First-principles data

r²SCAN predicts that Be₂ZnTe₃ (Cc, #9) has a one-dimensional r.m.s. amplitude of vibration of zinc atoms at 0 K of 0.047 Å, a one-dimensional r.m.s. amplitude of vibration of beryllium atoms at 0 K of 0.071 Å and a one-dimensional r.m.s. amplitude of vibration of tellurium atoms at 0 K of 0.037 Å. r²SCAN predicts that Ga₂Se₃O₁₂ (R-3, #148) has a one-dimensional r.m.s. amplitude of vibration of gallium atoms at 0 K of 0.039 Å, a one-dimensional r.m.s. amplitude of vibration of selenium atoms at 0 K of 0.035 Å and a one-dimensional r.m.s. amplitude of vibration of oxygen atoms at 0 K of 0.063 Å. r²SCAN predicts that SnHfCa₂O₆ (P2₁/c, #14) has a one-dimensional r.m.s. amplitude of vibration of calcium atoms at 0 K of 0.048 Å, a one-dimensional r.m.s. amplitude of vibration of hafnium atoms at 0 K of 0.027 Å, a one-dimensional r.m.s. amplitude of vibration of tin atoms at 0 K of 0.029 Å and a one-dimensional r.m.s. amplitude of vibration of oxygen atoms at 0 K of 0.056 Å. r²SCAN gives Sn₃Zr₅Se (P6₃/mcm, #193) a one-dimensional r.m.s. amplitude of vibration of zirconium atoms at 0 K of 0.037 Å, a one-dimensional r.m.s. amplitude of vibration of tin atoms at 0 K of 0.035 Å and a one-dimensional r.m.s. amplitude of vibration of selenium atoms at 0 K of 0.038 Å. r²SCAN gives AgPO3 (P21/c) a one-dimensional r.m.s. amplitude of vibration of silver atoms at 0 K of 0.051 Å, a one-dimensional r.m.s. amplitude of vibration of phosphorus atoms at 0 K of 0.045 Å and a one-dimensional r.m.s. amplitude of vibration of oxygen atoms at 0 K of 0.065 Å. r²SCAN gives Y₂SrSi₃O₁₀ (P-1, #2) a one-dimensional r.m.s. amplitude of vibration of strontium atoms at 0 K of 0.041 Å, a one-dimensional r.m.s. amplitude of vibration of yttrium atoms at 0 K of 0.036 Å, a one-dimensional r.m.s. amplitude of vibration of silicon atoms at 0 K of 0.041 Å and a one-dimensional r.m.s. amplitude of vibration of oxygen atoms at 0 K of 0.057 Å. r²SCAN+rVV10 predicts that C14H24Cl12MnN8Nb6 (Fm-3m) has a one-dimensional r.m.s. amplitude of vibration of manganese atoms at 0 K of 0.047 Å, a one-dimensional r.m.s. amplitude of vibration of niobium atoms at 0 K of 0.037 Å, a one-dimensional r.m.s. amplitude of vibration of carbon atoms at 0 K of 0.076 Å, a one-dimensional r.m.s. amplitude of vibration of nitrogen atoms at 0 K of 0.081 Å, a one-dimensional r.m.s. amplitude of vibration of hydrogen atoms at 0 K of 0.156 Å and a one-dimensional r.m.s. amplitude of vibration of chlorine atoms at 0 K of 0.056 Å. r²SCAN gives PdNa₂O₃ (C2/m, #12) a one-dimensional r.m.s. amplitude of vibration of sodium atoms at 0 K of 0.059 Å, a one-dimensional r.m.s. amplitude of vibration of palladium atoms at 0 K of 0.029 Å and a one-dimensional r.m.s. amplitude of vibration of oxygen atoms at 0 K of 0.053 Å. r²SCAN predicts that Ti₂Zr₂C₃ (C2/m, #12) has a one-dimensional r.m.s. amplitude of vibration of zirconium atoms at 0 K of 0.031 Å, a one-dimensional r.m.s. amplitude of vibration of titanium atoms at 0 K of 0.037 Å and a one-dimensional r.m.s. amplitude of vibration of carbon atoms at 0 K of 0.052 Å. r²SCAN predicts that AuCa₂As (Fm-3m, #225) has a one-dimensional r.m.s. amplitude of vibration of calcium atoms at 0 K of 0.055 Å, a one-dimensional r.m.s. amplitude of vibration of gold atoms at 0 K of 0.045 Å and a one-dimensional r.m.s. amplitude of vibration of arsenic atoms at 0 K of 0.047 Å. r²SCAN gives Na6BeS4 (P63mc) a one-dimensional r.m.s. amplitude of vibration of sodium atoms at 0 K of 0.070 Å, a one-dimensional r.m.s. amplitude of vibration of beryllium atoms at 0 K of 0.072 Å and a one-dimensional r.m.s. amplitude of vibration of sulfur atoms at 0 K of 0.056 Å. r²SCAN gives BeCdO₂ (Pna2₁, #33) a one-dimensional r.m.s. amplitude of vibration of cadmium atoms at 0 K of 0.039 Å, a one-dimensional r.m.s. amplitude of vibration of beryllium atoms at 0 K of 0.059 Å and a one-dimensional r.m.s. amplitude of vibration of oxygen atoms at 0 K of 0.053 Å. r²SCAN gives ZnCu₂O₄ (I4₁/amd, #141) a one-dimensional r.m.s. amplitude of vibration of copper atoms at 0 K of 0.038 Å, a one-dimensional r.m.s. amplitude of vibration of zinc atoms at 0 K of 0.043 Å and a one-dimensional r.m.s. amplitude of vibration of oxygen atoms at 0 K of 0.055 Å. r²SCAN predicts that AlLaO₃ (Cmcm, #63) has a one-dimensional r.m.s. amplitude of vibration of lanthanum atoms at 0 K of 0.033 Å, a one-dimensional r.m.s. amplitude of vibration of aluminum atoms at 0 K of 0.043 Å and a one-dimensional r.m.s. amplitude of vibration of oxygen atoms at 0 K of 0.058 Å. r²SCAN+rVV10 gives Ba2Ca2Sb2O (I4/mmm) a one-dimensional r.m.s. amplitude of vibration of barium atoms at 0 K of 0.040 Å, a one-dimensional r.m.s. amplitude of vibration of calcium atoms at 0 K of 0.052 Å, a one-dimensional r.m.s. amplitude of vibration of antimony atoms at 0 K of 0.039 Å and a one-dimensional r.m.s. amplitude of vibration of oxygen atoms at 0 K of 0.066 Å. r²SCAN+rVV10 gives MgCu₂SiTe₃S (Cm, #8) a one-dimensional r.m.s. amplitude of vibration of copper atoms at 0 K of 0.053 Å, a one-dimensional r.m.s. amplitude of vibration of magnesium atoms at 0 K of 0.063 Å, a one-dimensional r.m.s. amplitude of vibration of silicon atoms at 0 K of 0.050 Å, a one-dimensional r.m.s. amplitude of vibration of tellurium atoms at 0 K of 0.040 Å and a one-dimensional r.m.s. amplitude of vibration of sulfur atoms at 0 K of 0.052 Å. r²SCAN predicts that Cu₃CaBa₄O₉ (Pm-3n, #223) has a one-dimensional r.m.s. amplitude of vibration of barium atoms at 0 K of 0.036 Å, a one-dimensional r.m.s. amplitude of vibration of calcium atoms at 0 K of 0.042 Å, a one-dimensional r.m.s. amplitude of vibration of copper atoms at 0 K of 0.039 Å and a one-dimensional r.m.s. amplitude of vibration of oxygen atoms at 0 K of 0.066 Å. r²SCAN gives InLa₂SbO₇ (Imma, #74) a one-dimensional r.m.s. amplitude of vibration of lanthanum atoms at 0 K of 0.033 Å, a one-dimensional r.m.s. amplitude of vibration of indium atoms at 0 K of 0.032 Å, a one-dimensional r.m.s. amplitude of vibration of antimony atoms at 0 K of 0.028 Å and a one-dimensional r.m.s. amplitude of vibration of oxygen atoms at 0 K of 0.056 Å. r²SCAN predicts that Pa₃Cs₄O₁₀ (I4/mmm, #139) has a one-dimensional r.m.s. amplitude of vibration of cesium atoms at 0 K of 0.041 Å, a one-dimensional r.m.s. amplitude of vibration of protactinium atoms at 0 K of 0.026 Å and a one-dimensional r.m.s. amplitude of vibration of oxygen atoms at 0 K of 0.066 Å. r²SCAN+rVV10 gives Cu(HSeO₃)₂·2H₂O (P2₁/c, #14) a one-dimensional r.m.s. amplitude of vibration of copper atoms at 0 K of 0.046 Å, a one-dimensional r.m.s. amplitude of vibration of hydrogen atoms at 0 K of 0.139 Å, a one-dimensional r.m.s. amplitude of vibration of selenium atoms at 0 K of 0.041 Å and a one-dimensional r.m.s. amplitude of vibration of oxygen atoms at 0 K of 0.068 Å. r²SCAN+U gives CoV₂O₁₀P₂ (P2₁/c, #14) a one-dimensional r.m.s. amplitude of vibration of cobalt atoms at 0 K of 0.041 Å, a one-dimensional r.m.s. amplitude of vibration of vanadium atoms at 0 K of 0.037 Å, a one-dimensional r.m.s. amplitude of vibration of phosphorus atoms at 0 K of 0.038 Å and a one-dimensional r.m.s. amplitude of vibration of oxygen atoms at 0 K of 0.057 Å. r²SCAN gives InRh₂La₂ (P4/mbm, #127) a one-dimensional r.m.s. amplitude of vibration of lanthanum atoms at 0 K of 0.039 Å, a one-dimensional r.m.s. amplitude of vibration of rhodium atoms at 0 K of 0.052 Å and a one-dimensional r.m.s. amplitude of vibration of indium atoms at 0 K of 0.043 Å. r²SCAN gives HfCa₂S₄ (Cmmm, #65) a one-dimensional r.m.s. amplitude of vibration of calcium atoms at 0 K of 0.051 Å, a one-dimensional r.m.s. amplitude of vibration of hafnium atoms at 0 K of 0.034 Å and a one-dimensional r.m.s. amplitude of vibration of sulfur atoms at 0 K of 0.050 Å. r²SCAN+U predicts that Mn₂Ca₃Si₃O₁₂ (I4₁/a, #88) has a one-dimensional r.m.s. amplitude of vibration of calcium atoms at 0 K of 0.046 Å, a one-dimensional r.m.s. amplitude of vibration of manganese atoms at 0 K of 0.037 Å, a one-dimensional r.m.s. amplitude of vibration of silicon atoms at 0 K of 0.040 Å and a one-dimensional r.m.s. amplitude of vibration of oxygen atoms at 0 K of 0.054 Å. r²SCAN predicts that L12 AlNi₃ has a one-dimensional r.m.s. amplitude of vibration of nickel atoms at 0 K of 0.039 Å and a one-dimensional r.m.s. amplitude of vibration of aluminum atoms at 0 K of 0.048 Å. r²SCAN+rVV10 predicts that Ba₃Sb₂O (Pbam, #55) has a one-dimensional r.m.s. amplitude of vibration of barium atoms at 0 K of 0.041 Å, a one-dimensional r.m.s. amplitude of vibration of antimony atoms at 0 K of 0.043 Å and a one-dimensional r.m.s. amplitude of vibration of oxygen atoms at 0 K of 0.068 Å. r²SCAN+U gives VHf₂Ba₃O₉ (C2/m, #12) a one-dimensional r.m.s. amplitude of vibration of barium atoms at 0 K of 0.035 Å, a one-dimensional r.m.s. amplitude of vibration of hafnium atoms at 0 K of 0.026 Å, a one-dimensional r.m.s. amplitude of vibration of vanadium atoms at 0 K of 0.037 Å and a one-dimensional r.m.s. amplitude of vibration of oxygen atoms at 0 K of 0.058 Å. r²SCAN+rVV10 predicts that ZnBiCsTe₃ (Cmcm, #63) has a one-dimensional r.m.s. amplitude of vibration of cesium atoms at 0 K of 0.051 Å, a one-dimensional r.m.s. amplitude of vibration of bismuth atoms at 0 K of 0.039 Å, a one-dimensional r.m.s. amplitude of vibration of zinc atoms at 0 K of 0.052 Å and a one-dimensional r.m.s. amplitude of vibration of tellurium atoms at 0 K of 0.042 Å. r²SCAN gives Nb5Si3 (I4/mcm) a one-dimensional r.m.s. amplitude of vibration of niobium atoms at 0 K of 0.033 Å and a one-dimensional r.m.s. amplitude of vibration of silicon atoms at 0 K of 0.046 Å. r²SCAN gives Cu₃Si (Pmmn, #59) a one-dimensional r.m.s. amplitude of vibration of copper atoms at 0 K of 0.044 Å and a one-dimensional r.m.s. amplitude of vibration of silicon atoms at 0 K of 0.050 Å. r²SCAN gives Nb₃Bi₂S₆ (P6₃/mcm, #193) a one-dimensional r.m.s. amplitude of vibration of bismuth atoms at 0 K of 0.038 Å, a one-dimensional r.m.s. amplitude of vibration of niobium atoms at 0 K of 0.034 Å and a one-dimensional r.m.s. amplitude of vibration of sulfur atoms at 0 K of 0.046 Å. r²SCAN predicts that ScTlS₂ (P6₃/mmc, #194) has a one-dimensional r.m.s. amplitude of vibration of thallium atoms at 0 K of 0.047 Å, a one-dimensional r.m.s. amplitude of vibration of scandium atoms at 0 K of 0.047 Å and a one-dimensional r.m.s. amplitude of vibration of sulfur atoms at 0 K of 0.052 Å.